First-principles data

compound, space group, case, theory, "longitudinal electron mobility (∥ E, Monte Carlo) [cm² V⁻¹ s⁻¹]"
RbK2Ag3Sb2, "R-3m, no. 166", "bands: hse06, direction: fastest, kelvin: 300, field: 100, length: 50", ensemble Monte Carlo (on r2SCAN's valleys corrected by HSE06), 280